silicon, substitutional Au adjacent to substitutional Se, charge +1, spin 1, about C3v symmetry, nucleus: Au with 3 Si at 2.40 Å and 1 Se at 2.74 Å, part of the defect and with the most spin | DD-PBE0 on HSE06 geometries (remark: transition-metal guests' couplings missed their lab check; the ground state is unsure; the orbital term is left out, and may be large) | A_iso(¹⁹⁷Au): -39.4 MHz | ¹⁹⁷Au hyperfine anisotropy parameter (A∥ − a_iso)/2: -10.4 MHz
monoclinic hafnium oxide (P2₁/c), substitutional Lu impurity at the Hf site adjacent to a substitutional W impurity at the Hf site, charge 0, spin 1/2, about C1 symmetry, nucleus: O with 1 W at 2.12 Å and 3 Hf at 2.17 to 2.27 Å, 2.12 Å from the atom with the most spin | PBEsol on HSE06 geometries | ¹⁷O Fermi contact term: 0.33 MHz | ¹⁷O anisotropic HFCC A_aniso (A∥ = A_iso + 2A_aniso): -4.94 MHz | nuclear quadrupole coupling constant of ¹⁷O: -2.19 MHz | Voronoi spin population of the atom: 0.042 electrons
clean InP(110) surface, etch step SF4(g) → 2 F (each on 1 In) + SF2 (on 1 P) (SF4 breaking its S-F bond), 1.47 nm² cell | ωB97M-V//r²SCAN+rVV10 (remark: not checked against measurements) | energy change from the separated reactants to the product: -1.45 eV
gallium vacancy near the interface of Al₂SiO₅ with the (0001) surface of GaN, 6.1 Å into the GaN from interface 1, the Ga face, (0001), of GaN against Al2SiO5, at a site bonded to 4 N | r²SCAN (remark: one site in one model; shallow levels aren't counted; the defect moves or rebonds away from this site) | stable defect charge at EF − EV = 0, with EV that of GaN: 3 e | stable charge q at the GaN conduction-band edge Fermi level position: -3 e
clean Ir(111) surface, surface Ir atom (bonded to 9 Ir, and to N of the adsorbate; 0.2 Å above the adsorbate-free surface's top heavy atom; one of 3 alike) beside intact adsorbed Ta(NtBu)(NEt2)3, coverage 0.63 per nm² | r²SCAN on r²SCAN+rVV10 geometries | ground-state QTAIM charge of Ir: 0.13 e | net Bader charge of the core-ionized iridium atom, core-hole charge included: -0.03 e
SiMe3(NMe2) adsorbed on GaAs(100)-(2×2), ending in As-S pairs, coverage 0.78 per nm², intact | HSE06-D3//r²SCAN+rVV10 (remark: not checked against measurements) | adsorbate binding energy Eb (more negative = stronger binding): -0.81 eV
Al(CH3CH(CH2)CH3)2(EtCp) adsorbed on Al-terminated NiAl(100) | r²SCAN+rVV10//rev-vdW-DF2 (remark: the same calculation in rev-vdW-DF2 missed its lab check on binding energies; a bond is so stretched that an adsorbate may be little more than its pieces; an adsorbate's ring lies on the surface, and has nearly left its metal; some starts fell apart, so it may be short-lived) | harmonic free energy of adsorption at 10 Pa and 200 °C: -1.41 eV | harmonic free energy of adsorption at 10 Pa and 300 °C: -1.06 eV | harmonic free energy of adsorption at 10 Pa and 400 °C: -0.71 eV
free-standing (001) slab of polar orthorhombic (Pca21) Hf₀.₅Zr₀.₅O₂ with 6 cation layers, polar axis c, Hf and Zr in alternate planes, 1×2 cell, with 2 × (OH⁻ added on the positive face and H⁺ added on the negative face), doped with 1 Be for Hf and 1 O vacancy per 53 Å² cell, dopants in the outermost cation layer at the polarization's negative face | r²SCAN on r²SCAN+rVV10 geometries (remark: not checked against measurements; includes a lasting rearrangement of the host; sensitive to the arrangement of H) | change in vacuum-level discontinuity on dopant incorporation (surface with positive polarization charge minus surface with negative polarization charge): -0.30 eV
amorphous In-Ga-Zn oxide (In:Ga:Zn = 1:4:1), Ga atom (bonded to 4 O; 3.83 Å from the defect) at interstitial H (charge -1; as a hydroxyl; nearest metals Ga at 2.3 Å, Ga at 2.5 Å, Ga at 2.5 Å, Ga at 2.9 Å and In at 3.3 Å) | r²SCAN (remark: not checked against measurements; a learned potential made the glass; metals trap two of the electrons, and in HSE06 such forms are almost never as stable as charge +1; includes a lasting rearrangement of the glass; without the cell's charged background, about 0.2 eV higher per unit of positive charge; with the core hole its sign may differ) | ΔEB(Ga 1s, initial state) with respect to the pristine-film Ga average: -0.40 eV | Ga 1s binding energy shift in the initial-state approximation, relative to the same atom without the defect: 0.05 eV
a-GeSe₂, reaction Ge-Se + NH3 → Ge-NH2 + H-Se of one molecule with one Ge-Se bond, at one 2.4 Å bond picked for a low product, with the attacked Ge bonded to 4 Se, and the leaving Se to 1 Se and 1 Ge at an angle of 108° to the bond | rev-vdW-DF2 on r²SCAN+rVV10 geometries (remark: not checked against measurements; a learned potential made the glass) | energy of the pre-reaction complex relative to the gas-phase molecule and the bare glass: 0.21 eV
gas-phase adduct of Mo(NH₂)₃Cl₂ with NH₃ preceding protonolysis to Mo(NH₂)₄Cl and HCl, doublet | ωB97X-D3(BJ) | ΔS with respect to the free reactants at 298 K and 1 bar: -138.7 J/(mol K) | Hirshfeld group charge Q of the atoms originating from the first reactant: -0.18 e | fragment spin population of reactant 1: 1.00
monoclinic ZrO2 (P21/c), Sr on Zr's site next to Ta on Zr's site, charge -2, spin 1/2, about C1 symmetry, nucleus: O with 3 Zr at 2.07 to 2.36 Å and 1 Ta at 2.27 Å, 2.27 Å from the atom with the most spin | PBEsol on HSE06 geometries | ¹⁷O Fermi contact term: 0.59 MHz | ¹⁷O anisotropic HFCC A_aniso (A∥ = A_iso + 2A_aniso): -3.09 MHz | Voronoi spin population of the atom: 0.036 electrons
elementary step AlH₃(N(CH₃)₃)(ads) → AlH₂(N(CH₃)₃)(ads) + H(ads) on Ru(0001) bearing a F precoverage of 11.8 nm⁻², 1.02 nm² cell | r²SCAN+rVV10//rev-vdW-DF2 (remark: the same calculation in rev-vdW-DF2 missed its lab check on clean surfaces' barriers; an adsorbed state may be short-lived; it may split as it lands; the saddle has no imaginary mode on a rigid slab; the saddle is mainly another motion than the bond's breaking) | forward activation barrier from the adsorbed reactant: 0.01 eV
α-Al2O3 (R-3c), interstitial Fe, charge +1, 3 unpaired electrons | HSE06 | nearest-neighbor Fe–O distance (4 O atoms): 2.06 Å | Fe–O stretching force constant for the 4 nearest O neighbors: 7.7 eV/Å² | distance from Fe to each of its 5th through 6th closest O neighbors: 2.07 Å | Fe–O stretching force constant for the 5th to 6th nearest O atoms: 7.8 eV/Å² | nearest-neighbor Fe–Al distance (2 Al atoms): 2.19 Å | Fe–Al stretching force constant for the 2 nearest Al neighbors: 10.5 eV/Å²
tetragonal (P42/nmc) ZrO2 with Al on 12.5% of the cation sites and compensating vacancies on 3.12% of the O sites, clamped to the polar phase's (111) plane at -2% biaxial strain, in its own lowest orientation, one quasi-random Zr28Al4O62 cell | r²SCAN+rVV10 (remark: not checked against measurements; the tetragonal cell is distorted, and is tetragonal only on average) | min(apc, bpc, cpc): 5.037 Å | intermediate pseudo-cubic cell parameter: 5.074 Å | longest cell edge in the pseudocubic setting: 5.147 Å
reaction Rh(CH2CHCH2)(CO)2* → Rh(CO)2* + CH2CHCH2* on Si-terminated MnP-type RhSi(011) (axes b < a < c) precovered with 12.6 H per nm², 1.58 nm² cell | rev-vdW-DF2 (remark: this method missed its lab check on clean surfaces' barriers; the layer rearranges into a higher form than its reference, and a lower one may exist; the surface itself rearranges; only an estimate, as no saddle converged) | forward activation barrier from the adsorbed reactant: 0.51 eV